Task: estimate the r²SCAN+rVV10 on rescaled rev-vdW-DF2 geometries result for Ga in place of one Mo atom 2.4 Å below the Si-terminated hexagonal MoSi2(10-11) surface (remark: the same calculation in rev-vdW-DF2 missed its lab check on pure metals; metastable, as a structure with a displaced host atom lies lower).
Answer: substitutional impurity formation energy (μ_Ga set by gaseous GaH<sub>3</sub> minus 3/2 H<sub>2</sub>, μ_Mo by bulk solid Mo) 1.77 eV and ΔE<sub>seg</sub> (this site minus the equivalent site at 4.6 Å depth) -0.86 eV